DFT results

OH-terminated amorphous Al₂O₃ (7.2 OH nm⁻²), N atom (bonded to H and 2 C, and to Al of the surface) of intact adsorbed HNEtMe, surface coverage 0.90 nm⁻² by PBEsol ΔSCF on r2SCAN+rVV10 geometries (remark: one small patch, and a learned potential made the glass; the surface is metastable, as it has a lower form) => N 1s binding energy (referenced to the vacuum level of the adsorbate-free surface, calibrated to one measured line) 405.62 eV
β-Si₃N₄(0001) surface with 6.0 NH₂ and 6.0 NH groups per nm², surface N atom (bonded to H and Si, and to Si of the adsorbate; donating an H bond to N; level with the adsorbate-free surface's top heavy atom) beside the adsorbed product of the step N-H* + SiHCl3 → N-SiHCl2* + HCl, surface coverage 0.67 nm⁻² by HSE06 ΔSCF on r2SCAN+rVV10 geometries (remark: its lab check passed, but had no case like this; the product may have lower forms) => N 1s binding energy (referenced to the vacuum level of the adsorbate-free surface, calibrated to one measured line) 401.70 eV, N 1s BE shift from the substrate signal 1.26 eV
amorphous SiO2 with 4.1 OH per nm², N atom (in C6H16NSi; bonded to 2 C and Si; accepting an H bond from O) of reacted SiH3(NiPr2) (split into C6H16NSi (on O) and H (on Si)), coverage 0.69 per nm² by r2SCAN ΔSCF on r2SCAN+rVV10 geometries (remark: its lab check passed, but had no case like this; one small patch, and a learned potential made the glass; the surface is metastable, as it has a lower form; other products may be lower) => N 1s binding energy (referenced to the vacuum level of the adsorbate-free surface, calibrated to one measured line) 404.29 eV
OH-terminated amorphous HfO₂ (6.7 OH nm⁻²), N atom (in C11H24HfN3; bonded to H, 2 C and Hf; donating an H bond to O) of reacted HfCp(NMe2)3 (split into C9H17HfN2 (on O) and C2H7N (with H from the slab, with no bond to the surface)), surface coverage 0.84 nm⁻² by PBEsol ΔSCF on r2SCAN+rVV10 geometries (remark: its lab check passed, but had no case like this; one small patch, and a learned potential made the glass; other products may be lower) => N 1s binding energy (referenced to the vacuum level of the adsorbate-free surface, calibrated to one measured line) 403.48 eV
adsorbate-free Mo (110) facet, N atom (in C6H18HfN3; bonded to 2 C and Hf) of the adsorbed product of the step Hf(NMe2)4 → Hf(NMe2)3* + NMe2*, surface coverage 0.89 nm⁻² by r2SCAN ΔSCF on r2SCAN+rVV10 geometries (remark: its lab check passed, but had no case like this; the product may have lower forms; the hole is probably overscreened in this small cell; a charge-transfer final state, so the main line may lie higher) => N 1s XPS peak position on a Fermi-referenced binding-energy scale calibrated with one measured line 398.21 eV
bare W(110), N atom (in C6H6N; bonded to H and C, and to 2 W of the surface) of the adsorbed product of the step aniline → NHPh* + H* (aniline dissociates at a bond to H), coverage 0.88 per nm² by r2SCAN ΔSCF on r2SCAN+rVV10 geometries (remark: its lab check passed, but had no case like this; the product may have lower forms) => N 1s XPS peak position on a Fermi-referenced binding-energy scale calibrated with one measured line 398.51 eV
(2×2)-O_hcp/Ru(0001) at θ_O = 0.25, N atom (bonded to 2 C and Mo; N-C 1.45 to 1.46 Å, N-Mo 2.00 Å) of intact adsorbed Mo(NMe2)4, surface coverage 0.99 nm⁻² by r2SCAN ΔSCF on r2SCAN+rVV10 geometries (remark: its lab check passed, but had no case like this; partly dissociated, with a bond stretched by over 18%) => N 1s XPS peak position on a Fermi-referenced binding-energy scale calibrated with one measured line 397.79 eV
bare β-Ga₂O₃ (010) surface, N atom (in C2H6N; bonded to 2 C, and to 2 Ga of the surface) of the adsorbed product of the step SiMe3(NMe2) → SiMe3* + NMe2*, surface coverage 0.73 nm⁻² by HSE06 ΔSCF on r2SCAN+rVV10 geometries (remark: its lab check passed, but had no case like this; the surface is metastable, as it has a lower form; the product may have lower forms) => N 1s binding energy (referenced to the vacuum level of the adsorbate-free surface, calibrated to one measured line) 404.97 eV
amorphous HfO₂/amorphous In₂O₃ heterostructure, added N atom (bonded to 1 H at 1.02 Å, 1 O at 1.40 Å and 2 In at 2.13 to 2.16 Å; 1.1 Å into the amorphous In2O3 from the interface) at an O vacancy with added NH (charge +2; 1.3 Å into the amorphous In2O3 from the interface) in a stack by r2SCAN ΔSCF on HSE06 geometries (remark: atoms' shifts narrowly missed their lab check; one small model of the interface; includes a wider rearrangement of the stack) => N 1s photoelectron binding energy E_b (from the a-In₂O₃ valence-band top, scale anchored to one experimental line) 397.89 eV
bare, unpassivated NiSi(010) (space group No. 62, Pnma setting, b shortest), N atom (in NH2; bonded to 2 H, and to Si of the surface; donating an H bond to N; one of 2 alike) of reacted N2H4 (split into 2 × NH2 (on Si)), surface coverage 0.89 nm⁻² by RPBE ΔSCF on r2SCAN+rVV10 geometries (remark: its lab check passed, but had no case like this; the thin slab distorts; the surface is metastable, as it has a lower form; other products may be lower) => N 1s XPS peak position on a Fermi-referenced binding-energy scale calibrated with one measured line 397.72 eV
gaseous tris(N,N'-diisopropylformamidinato)indium (In(iPr-fmd)3), N atom (bonded to 2 C and In; one of 6 alike), free gas-phase molecule by r2SCAN ΔSCF on r2SCAN+rVV10 geometries (remark: its lab check passed, but lacked some of these elements) => E_B(N 1s) (E_vac = 0, calibrated to one experimental line) 402.72 eV, N 1s binding energy shift relative to N bonded to 3 H in gas-phase NH₃ -2.80 eV, ΔBE_initial(N 1s) vs. N bonded to 3 H in NH₃(g) -0.25 eV, final-state term of ΔBE(N 1s) vs. gas-phase NH₃ (reference N bonded to 3 H) -2.55 eV
pristine TiN(100), N atom (in C9H17HfN2; bonded to 2 C and Hf, and to Ti of the surface; one of 2 alike) of the adsorbed product of the step HfCp(NMe2)3 → Hf(C5H5)(NMe2)2* + NMe2*, surface coverage 0.86 nm⁻² by PBEsol ΔSCF on r2SCAN+rVV10 geometries (remark: its lab check passed, but had no case like this; the program warned about the relaxation's electronic state; the product may have lower forms; the hole is probably overscreened in this small cell) => N 1s XPS peak position on a Fermi-referenced binding-energy scale calibrated with one measured line 399.28 eV, N 1s BE shift from the substrate signal 1.85 eV
bare NiAl(110), N atom (in C6H18N3Si; bonded to 2 C and Si) of reacted SiH(NMe2)3 (split into C6H18N3Si (on Al and Ni) and H (on Ni)), coverage 1.08 per nm² by r2SCAN ΔSCF on r2SCAN+rVV10 geometries (remark: its lab check passed, but had no case like this; other products may be lower; the hole is probably overscreened in this small cell) => N 1s XPS peak position on a Fermi-referenced binding-energy scale calibrated with one measured line 398.83 eV
NH₂/H-terminated Si(100)-(2×1) (one of each per dimer, all NH₂ on the same side of the dimer row), surface N atom (bonded to 2 H and Si, and to Mo of the adsorbate; 0.1 Å above the adsorbate-free surface's top heavy atom; one of 2 alike) beside reacted MoO2Cl2 (split into Cl2MoO (on N) and O (on Si)), surface coverage 0.85 nm⁻² by r2SCAN ΔSCF on r2SCAN+rVV10 geometries (remark: its lab check passed, but had no case like this; other products may be lower) => N 1s binding energy (referenced to the vacuum level of the adsorbate-free surface, calibrated to one measured line) 403.04 eV
metal-insulator-metal stack (amorphous HfO₂, TiN(001) electrodes, O excess of 5.2 atoms/nm²), mean line of the regular N atoms inside the electrode in a stack by r2SCAN ΔSCF (remark: one small model of the interface; the stack has a lower, rebuilt form) => Fermi-level-referenced N 1s binding energy (calibrated with one measured line) 397.29 eV
metal-insulator-metal stack (amorphous Al₂O₃, TaN(001) electrodes, O excess of 4.8 atoms/nm²), N atom (bonded to 5 Ta at 2.17 to 2.32 Å; in the electrode's outer plane) in a stack by r2SCAN ΔSCF (remark: atoms' shifts narrowly missed their lab check; one small model of the interface; the stack has a lower, rebuilt form) => Fermi-level-referenced N 1s binding energy (calibrated with one measured line) 397.47 eV, N 1s binding energy shift relative to the average peak position in the electrode interior -0.68 eV
pristine RuAl(110), N atom (bonded to 2 C and Al) of intact adsorbed Al(NMe2)3, surface coverage 1.00 nm⁻² by RPBE ΔSCF on r2SCAN+rVV10 geometries (remark: its lab check passed, but had no case like this) => N 1s XPS peak position on a Fermi-referenced binding-energy scale calibrated with one measured line 398.03 eV
adsorbate-free Rh (111) facet, N atom (bonded to 2 C and Ta; one of 2 alike) of intact adsorbed Ta(NMe2)5, surface coverage 1.01 nm⁻² by r2SCAN ΔSCF on r2SCAN+rVV10 geometries (remark: its lab check passed, but had no case like this; at best metastable, as a reacted form is lower; the hole is probably overscreened in this small cell; a charge-transfer final state, so the main line may lie higher) => N 1s XPS peak position on a Fermi-referenced binding-energy scale calibrated with one measured line 397.83 eV
CoSi₂(111) without adsorbates, its outer trilayer consisting of one Co plane between two Si planes, N atom (in C3H10AlN; bonded to 3 C and Al) of reacted AlH3(NMe3) (split into C3H11AlN (on Co and Si) and H (on Co)), surface coverage 0.91 nm⁻² by PBEsol ΔSCF on r2SCAN+rVV10 geometries (remark: its lab check passed, but had no case like this; other products may be lower; the hole is probably overscreened in this small cell) => N 1s XPS peak position on a Fermi-referenced binding-energy scale calibrated with one measured line 401.47 eV
metal-insulator-metal stack (amorphous Al₂O₃, TiN(001) electrodes, O excess of 5.2 atoms/nm²), N atom (bonded to 6 Ti at 2.10 to 2.12 Å; 4.3 Å into the electrode from the electrode's outer plane) in a stack by r2SCAN ΔSCF (remark: atoms' shifts narrowly missed their lab check; one small model of the interface; the stack has a lower, rebuilt form) => Fermi-level-referenced N 1s binding energy (calibrated with one measured line) 397.29 eV, N 1s binding energy shift relative to the average peak position in the electrode interior 0.00 eV
AlN(101̄0) with coadsorbed NH₂ and H, one on each first-layer Al and N atom, respectively, surface N atom (bonded to 3 Al, and to Al of the adsorbate; 1.7 Å below the adsorbate-free surface's top heavy atom) beside the adsorbed product of the step N-AlEt2* + NH3 → N-AlEt(NH2)* + C2H6 (earlier: AlEt3 monomer binds at N-H and loses Et as C2H6), surface coverage 1.08 nm⁻² by r2SCAN ΔSCF on r2SCAN+rVV10 geometries (remark: its lab check passed, but had no case like this; the product may have lower forms) => N 1s binding energy (referenced to the vacuum level of the adsorbate-free surface, calibrated to one measured line) 400.93 eV, N 1s BE shift from the substrate signal 0.06 eV, initial-state contribution to the N 1s core-level shift relative to the substrate peak -0.02 eV, final-state contribution to the N 1s core-level shift relative to the substrate peak 0.08 eV
gaseous (tert-butylimido)tris(dimethylamido)tantalum (Ta(NtBu)(NMe2)3), N atom (bonded to C and Ta), free gas-phase molecule by r2SCAN ΔSCF on r2SCAN+rVV10 geometries (remark: its lab check passed, but lacked some of these elements) => E_B(N 1s) (E_vac = 0, calibrated to one experimental line) 401.70 eV, N 1s binding energy shift relative to N bonded to 3 H in gas-phase NH₃ -3.82 eV, ΔBE_initial(N 1s) vs. N bonded to 3 H in NH₃(g) -0.95 eV, final-state term of ΔBE(N 1s) vs. gas-phase NH₃ (reference N bonded to 3 H) -2.87 eV
adsorbate-free Co (0001) facet, N atom (in C6H6N; bonded to H and C, and to 2 Co of the surface) of the adsorbed product of the step aniline → NHPh* + H* (aniline dissociates at a bond to H), surface coverage 1.19 nm⁻² by PBEsol ΔSCF on r2SCAN+rVV10 geometries (remark: its lab check passed, but had no case like this; the product may have lower forms) => N 1s XPS peak position on a Fermi-referenced binding-energy scale calibrated with one measured line 398.28 eV
0.25 ML O(fcc)/Ir(111)-(2×2), N atom (bonded to N and C) of intact adsorbed benzotriazole, surface coverage 0.98 nm⁻² by PBEsol ΔSCF on r2SCAN+rVV10 geometries (remark: its lab check passed, but had no case like this) => N 1s XPS peak position on a Fermi-referenced binding-energy scale calibrated with one measured line 398.84 eV
hydroxyl-terminated hexagonal La₂O₃(0001) with a surface OH density of 10.0 nm⁻², N atom (in C6H18HfN3; bonded to 2 C and Hf; accepting an H bond from O; one of 3 alike) of the adsorbed product of the step O-H* + Hf(NMe2)4 → O-Hf(NMe2)3* + HNMe2, surface coverage 0.83 nm⁻² by PBEsol ΔSCF on r2SCAN+rVV10 geometries (remark: its lab check passed, but had no case like this; one of several forms of this termination; the surface is metastable, as it has a lower form; the product may have lower forms; a little less sure, as it converged slowly) => N 1s binding energy (referenced to the vacuum level of the adsorbate-free surface, calibrated to one measured line) 401.11 eV
GaN(0001), with H on three in four of the top Ga atoms, surface N atom (bonded to 4 Ga; 0.8 Å below the surface's top heavy atom; N-Ga 1.91 to 1.96 Å; one of 3 alike) by PBEsol ΔSCF on r2SCAN+rVV10 geometries (remark: its lab check passed, but had no case like this; the slab has an unscreened polarization field) => E_B(N 1s) (E_vac = 0, calibrated to one experimental line) 402.60 eV
amorphous Si2N2O with 1.7 NH2, 3.4 OH and 3.4 NH per nm², surface N atom (bonded to 3 Si; 2.8 Å below the surface's top heavy atom; one of 6 alike) by HSE06 ΔSCF on r2SCAN+rVV10 geometries (remark: its lab check passed, but had no case like this; one small patch, and a learned potential made the glass; the surface is metastable, as it has a lower form) => E_B(N 1s) (E_vac = 0, calibrated to one experimental line) 402.28 eV, N 1s BE shift from the substrate signal 0.02 eV